Computed values

formula; space group; theory; shear modulus G [GPa]; Young's modulus E [GPa]
HfRuIrIn; F4̄3m, No. 216; PBEsol; 107; 276
CsRbLa2Th2Ti2O12; P1; r2SCAN; 57; 149
Y₁₂O₁₁(O₂)₇; P1, No. 1; r2SCAN+rVV10; 47; 129
MgHfZr₂N₄; P6₃/mmc, No. 194; r2SCAN; 155; 378
La3Be2B4; P-3m1; r2SCAN+rVV10; 35; 94
AlRuO₄; P2₁/c, No. 14; r2SCAN; 116; 300
Hf5Ru8In5; Cmmm; r2SCAN; 81; 207
MgAs₂O₆; P3̄1m, No. 162; PBEsol; 82; 207
Sc₇Ta₈N₁₆; R3̄m, No. 166; r2SCAN; 204; 497
Nb₁₆N₁₇; I4̄m2, No. 119; r2SCAN; 219; 537
Sc₃Al; Pm3̄m, No. 221; r2SCAN; 45; 110
Ba₆Mg₁₉Al₄; I4/mmm, No. 139; r2SCAN; 23; 54
Cu₂Mg₈S₉; P3̄1m, No. 162; r2SCAN+rVV10; 46; 116
Ta₃Co₄Be₇B; Fm3̄m, No. 225; r2SCAN; 135; 335
AgHgVO₄; Fdd2, No. 43; r2SCAN; 14; 40
HZO; P2₁, No. 4; r2SCAN; 97; 251